- amorphous HfO<sub>2</sub> with 6.7 F atoms/nm², surface Hf atom (bonded to 7 O, and to F of the adsorbate; 3.8 Å below the adsorbate-free surface's top heavy atom) beside intact adsorbed BF3, coverage 0.84 × 10¹⁴ cm⁻²: PBEsol ΔSCF on r²SCAN+rVV10 geometries (remark: its lab check passed, but had no case like this; one small patch, and a learned potential made the glass; the surface is metastable, as it has a lower form; its calibration, in a metal, may not carry over; less sure for a transition metal in a compound) BE(Hf 4f7/2) relative to E<sub>vac</sub> of the surface prior to adsorption (single-line experimental calibration) 22.19 eV
- zinc oxide, Cu dopant on a Zn site complexed with a Sn dopant on a Zn site, charge +2, spin 1/2, about C1 symmetry, nucleus: Cu with 4 O at 1.89 to 2.30 Å, part of the defect and with the most spin: PBEsol on HSE06 geometries (remark: transition-metal guests' couplings missed their lab check; the orbital term is left out, and may be large) anisotropic part (A∥ − A<sub>iso</sub>)/2 of the ⁶³Cu hyperfine interaction -196 MHz
- amorphous Ru<sub>72</sub>B<sub>28</sub> with one added Si atom, largest interstitial voids as initial sites, relaxed, arithmetic mean over sites: PBEsol on r²SCAN geometries (remark: not checked against measurements; a learned potential made the glass) dissolution energy relative to bulk Si -0.75 eV, solution energy at the transition state of the lowest-barrier hop (bulk Si reference) 0.54 eV
- gaseous SbBr2(NH2), name: amidodibromoantimony: G0W0@ωB97X-D3(BJ)//ωB97X-D3(BJ) (remark: not checked against measurements) binding energy of occupied level 8, counted from the highest, with levels of like energy grouped 13.9 eV, binding energy of occupied level 9, counted from the highest, with levels of like energy grouped 17.1 eV, binding energy of occupied level 10, counted from the highest, with levels of like energy grouped 18.2 eV, binding energy of occupied level 11, counted from the highest, with levels of like energy grouped 23.8 eV, binding energy of occupied level 12, counted from the highest, with levels of like energy grouped 24.3 eV, binding energy of occupied level 13, counted from the highest, with levels of like energy grouped 27.1 eV
- SiO<sub>2</sub>/Si<sub>0.5</sub>Ge<sub>0.5</sub>(001) strained to Si, O atom (bonded to 2 Si at 1.63 to 1.64 Å with an angle of 134°; 4.0 Å from the defect's centre; 2.6 Å into the amorphous SiO2 from the interface) at an O vacancy (charge 0; 5.6 Å into the amorphous SiO2 from the interface) in a stack: r²SCAN ΔSCF on HSE06 geometries (remark: atoms' shifts narrowly missed their lab check; one small model of the interface; the alloy is an ordered stand-in) O 1s core-electron binding energy shift (ΔCEBE), zeroed at the interior average of the amorphous SiO<sub>2</sub> film without the defect -0.06 eV
- AlN(10-10) with OH and H coadsorbed one per site on all first-layer Al and N atoms respectively, band of the symmetric Si-C stretch of CH3 bonded to Si (one mode per cell) at the reacting site after the step O-H* + SiMe3(NMe2) → O-SiMe3* + HNMe2, cell area 0.9 nm²: r²SCAN+rVV10 (remark: the product may have lower forms) mean internuclear distance r of the bonds taking part in the stretch 1.869 angstrom, Cartesian spring constant between the bonded atoms along the internuclear axis 14.6 eV/Å², contribution of the assigned motion to the band 58 %
- bilayer of boron phosphide on WSSe (S-W-Se from the bottom) in AbA Bc stacking, stacking notation starts at the bottom, capitals mark anions, common in-plane lattice imposed on the layers: r²SCAN+rVV10 (remark: not checked against measurements) vertical distance between the nearest atomic planes of adjacent layers 3.463 angstrom, dipole potential step (upper vacuum relative to lower vacuum) 789.9 mV, interlayer shear mode of rigid layers 28.2 cm-1, wavenumber of the rigid-layer breathing mode 53.8 cm-1, sheet density of electrons donated by the lower layer to the upper layer -4.11 ×10¹² cm⁻²
- Ni(PF<sub>3</sub>)<sub>2</sub> adsorbed on the Al-terminated Ni<sub>2</sub>Al<sub>3</sub>(10-11) surface: rev-vdW-DF2 net adsorbate charge (Bader partitioning of the electron density) -2.10 e, ΔWF on adsorption, 1.21 nm² per adsorbate 0.76 eV, highest adsorbate normal-mode frequency (harmonic approximation) 828 cm-1
- Sb2Te3, recoiling Te atom, tetradymite structure, bonded to 3 Sb, 140-atom cell at 0 K, at r2SCAN+rVV10's lattice, kicked along [-0.48 1 -0.52 -0.01], 46° from pointing at a bonded neighbour, on a line that passes 0.2 Å from the Te atom 4.3 Å ahead, one trajectory after a recoil of 14.3 eV: r²SCAN molecular dynamics time of maximum potential energy 209.2 fs, displacement of the primary knock-on atom from its lattice site at maximum potential energy 3.66 angstrom, minimum Sb–Sb pair separation r<sub>min</sub> attained in the simulation box 3.30 angstrom, shortest Sb-Te interatomic distance in the supercell during the trajectory 2.37 angstrom, minimum Te–Te pair separation r<sub>min</sub> attained in the simulation box 2.18 angstrom
- anatase (titanium dioxide), Mg dopant on a Ti site complexed with an Y dopant on a Ti site, charge -1, atom: Mg with 6 O at 1.91 to 2.10 Å, part of the defect: r²SCAN ΔSCF (remark: such values missed their lab check, which had only other elements; the frozen core may make Mg's shifts 10 to 20% too large) Mg 2p core-level shift with respect to Mg_Ti in the -2 charge state 0.18 eV, initial-state contribution to the Mg 2p core-level shift relative to substitutional Mg on the Ti site in charge state -2 0.18 eV, final-state screening term in ΔE<sub>B</sub>(Mg 2p) relative to Mg_Ti(q = -2) 0.00 eV
- MeOH adsorbed on hydroxylated tetragonal SrTiO3(001), SrO-ended, with 3.3 OH that bridge two Sr and 3.3 lattice OH per nm², intact molecule, surface coverage 0.83 nm^-2: HSE06-D3//r²SCAN+rVV10 (remark: not checked against measurements; the real surface's reconstruction is left out; the surface is metastable, as it has a lower form) adsorption energy (negative if bound) -1.04 eV
- reaction Co(CO)3(NO)(g) + Si2Cl6(g) + 4 H2(g) → CoSi2(s) + 3 CO(g) + 1/2 N2(g) + 6 HCl(g) + H2O(g): rev-vdW-DF2 (remark: this method missed its lab check, putting depositions too far uphill) reaction energy from total electronic energies 3.45 eV, Gibbs free energy of reaction at 200 °C and 1 bar partial pressure of each gas 0.29 eV, Gibbs free energy of reaction at 300 °C and 1 bar partial pressure of each gas -0.36 eV, Gibbs free energy of reaction at 400 °C and 1 bar partial pressure of each gas -1.00 eV
- V adatom on Ru(0001): r²SCAN+rVV10 (remark: the program warned about an electronic state) hcp-site energy referenced to the fcc site -0.451 eV
- Zn-substituted cubic BN (F-43m) ([Zn] = 5.3×10²¹ cm⁻³, 6.25% of B sites), neutral dopants arranged periodically, fixed undoped r2SCAN cell, without spin-orbit interaction: LAK on r²SCAN geometries (remark: not checked against measurements; its carriers are neither clearly free nor bound; the valence band edge is ill-defined) ΔE on doping of the lowest split VBM level -0.967 eV, spectral weight w of the lowest-lying state split from the VB edge 31 %, doping-induced shift of the second-lowest VBM-derived level 0.567 eV, spectral weight carried by the second-lowest component of the split valence band maximum 59 %
- rutile GeO2 (P42/mnm), Hg on Ge's site, net spin 1 μB at charge -1 and 0 μB at charge -2: DFT-r2SCAN (remark: such energies were too low in their lab check) vertical defect-to-conduction-band transition energy, initial charge -2 1.54 eV, vertical emission energy for radiative hole capture at charge state -2 0.96 eV
- amorphous In-Zn oxide (In:Zn = 2:1), Zn atom (bonded to 4 O; to 5 O without the defect; 3.87 Å from the defect) at an O vacancy (charge +2; the missing O was bonded to 1 In and 3 Zn; nearest metals Zn at 1.9 Å, Zn at 2.3 Å, Zn at 2.4 Å, In at 2.5 Å and In at 3.3 Å): HSE06 on r²SCAN geometries (remark: such values missed their lab check; a learned potential made the glass) ⁶⁷Zn C_Q -24.4 MHz